Calculated properties

## Sc10In3Sb3 (P-62m), Mn substituting for Sc (next to 3 In, 3 Sb and 2 Sc), 1 in 20
HSE06 results
density of states within about 0.4 eV of the Fermi energy: 0.463 states/eV per atom
spin polarisation near the Fermi level: -4.24 %
total spin magnetic moment of the cell: 1.589 Bohr magnetons
maximum local spin moment: 4.454 Bohr magnetons

## B1 indium monoselenide, Ru_In, substituted fraction x = 1/16
r2SCAN results
density of states within about 0.4 eV of the Fermi energy: 0.373 states/eV per atom

## Hf5Si3 (P63/mcm, hexagonal), Co_Si, substituted fraction x = 1/12
r2SCAN+rVV10 results
density of states within about 0.4 eV of the Fermi energy: 0.549 states/eV per atom

## Zn2Ni6C (Fm-3m, cubic), V_Ni[0], simulation box of 36 atoms
PBEsol results
density of states within about 0.4 eV of the Fermi energy: 0.470 states/eV per atom

## TiZrHfN2 (Cm, monoclinic)
LDA results
density of states within about 0.4 eV of the Fermi energy: 0.457 states/eV per atom

## Pt2MoGe3 (Pmc21, orthorhombic)
PBEsol results
density of states within about 0.4 eV of the Fermi energy: 0.260 states/eV per atom
Hill-averaged shear modulus GH: 85.34 GPa
VRH Young's modulus: 222.2 GPa
Hill-averaged Poisson ratio: 0.302
longitudinal sound speed in the polycrystalline material: 4.919 km s⁻¹
S-wave velocity of the polycrystalline material: 2.622 km s⁻¹

## Sn2S3Te (P3m1)
HSE06+D3(BJ) results
density of states within about 0.4 eV of the Fermi energy: 0.155 states/eV per atom

## SnCrO2 (R-3m, rhombohedral), S_O, substituted fraction x = 1/14
r2SCAN results
density of states within about 0.4 eV of the Fermi energy: 0.122 states/eV per atom
spin polarisation near the Fermi level: 2.56 %
total spin magnetic moment of the cell: 20.7 Bohr magnetons
maximum local spin moment: 2.623 Bohr magnetons

## CrAg2Cs2Te4 (C2/m, monoclinic)
r2SCAN results
density of states within about 0.4 eV of the Fermi energy: 0.410 states/eV per atom
spin polarisation near the Fermi level: 14.24 %
maximum local spin moment: 3.411 Bohr magnetons

## Ga2In2N3As (P3m1, trigonal), Sn_As, substituted fraction x = 1/4
optB88-vdW results
remark: doubtful
density of states within about 0.4 eV of the Fermi energy: 0.115 states/eV per atom

## Pt3Co (Pmmm, orthorhombic), Ir_Co, substituted fraction x = 1/8
SOGGA results
density of states within about 0.4 eV of the Fermi energy: 1.266 states/eV per atom
spin polarisation near the Fermi level: -21.97 %
total spin magnetic moment of the cell: 20.57 Bohr magnetons
maximum local spin moment: 1.988 Bohr magnetons

## NiAs-type CuSn (P63/mmc, hexagonal), In_Sn, with 12.5% indium
PBEsol results
density of states within about 0.4 eV of the Fermi energy: 0.341 states/eV per atom

## Ti3Mo13 (Amm2), Zr substituting for Ti (next to 12 Mo and 2 Ti), 1 in 6
SOGGA results
density of states within about 0.4 eV of the Fermi energy: 0.631 states/eV per atom

## Ni5Ir5La2 (Pmmm, orthorhombic), Cu_Ir (next to 4 Ir and 4 Ni), substituted fraction x = 1/10
HSE03 results
density of states within about 0.4 eV of the Fermi energy: 0.622 states/eV per atom

## PtSeTe (C2/m, monoclinic)
optB88-vdW results
density of states within about 0.4 eV of the Fermi energy: 0.337 states/eV per atom

## W2VNbSi2C6 (Cm, monoclinic)
BEEF-vdW results
density of states within about 0.4 eV of the Fermi energy: 0.380 states/eV per atom